Simulation summary

## BeAg2GeTe4 in Fmm2
hybrid DFT (HSE06) results
calculated Eg: 0.0 eV

## monoclinic MoWPt₂ in C2/m
vdW-DF2 results
electronic density of states near the Fermi level (within about 0.4 eV): 0.755 states/eV per atom
ΔH_mix relative to MoPt (Pmma) and WPt (Pmma): -2.824 meV per atom

## monoclinic SrCuMnSe₃ in P2₁/m, (010) surface plane, slab thickness = 5.9 Å
PBEsol+DMFT results
maximum long-time d-shell magnetic moment in the paramagnetic phase: 3.986 μ_B
maximum equal-time d-shell moment: 4.088 μ_B

## trigonal Cs₂ScCoBr₆ in P-3m1, (10-10) surface plane, slab thickness = 13.1 Å
DFT (r2SCAN) results
surface energy per unit area: 0.1 J m-2